First-principles data

crystal	space group	functional	ρ_ph(300 K) along the best-conducting direction (r2SCAN, SOC-corrected where applicable) [μΩ cm]
Mg2Ni3P	R-3m	DFT (r2SCAN)	9.18
Y2Si	Cmcm	DFT (r2SCAN)	46.53
AgBr2	#12	DFT (r2SCAN)	55.60
PdIn	#221	DFT (r2SCAN)	10.34
Na2MgIn	F-43m	DFT (r2SCAN)	15.05
La4Co	#141	DFT (r2SCAN)	165.99
Ba2PdCu	#194	DFT (r2SCAN)	28.58
CaCu5	#191	DFT (r2SCAN)	3.89
Ti2AlSi3	#38	DFT (r2SCAN)	12.99
V3Al2C	P4132	DFT (r2SCAN)	96.74
Sc6AsS3	#11	DFT (r2SCAN)	126.23
PdAl4Si	#166	DFT (r2SCAN)	11.65